Computed values

Co3NiIn12 (space group Amm2) / PBEsol / DOS near E_F (about ±0.4 eV) 0.454 states/eV per atom